rhombohedral MgZnO2 (#166), N at the O position / r²SCAN with HSE06 band edges / unpaired-electron count n_unp at a net charge of +2: 3 / unpaired-electron count n_unp at a net charge of +1: 2 / unpaired-electron count n_unp at a net charge of 0: 1 / unpaired-electron count n_unp at a net charge of -1: 0.00